Computed values

Within GGA-PBEsol, ScInN2 (R-3m) is found to have a C13 of 102.3 GPa, a C33 of 358.8 GPa, a C44 of 86.02 GPa, a Voigt-Reuss-Hill Poisson ratio ν_VRH of 0.263, a longitudinal wave velocity of the polycrystalline aggregate of 7.230 km s⁻¹ and a shear sound speed (polycrystalline) of 4.099 km s⁻¹.
Cd1 Si1 Sr1 (P-6m2) was studied in GGA-PBEsol, where its C13 equals 22.85 GPa, its C33 equals 60.14 GPa, its C44 equals 25.23 GPa, its directionally averaged bare plasma frequency equals 3.115 eV, its Drude ħω_p (ab-plane component) equals 3.384 eV and its c-axis Drude plasma frequency equals 2.494 eV.
Within GGA-PBEsol, Sb1 Sr1 (P-62m) (remark: doubtful: the k-mesh, or the interpolation on it, may be too coarse) is found to have a C13 of 19.07 GPa and a C33 of 57.09 GPa.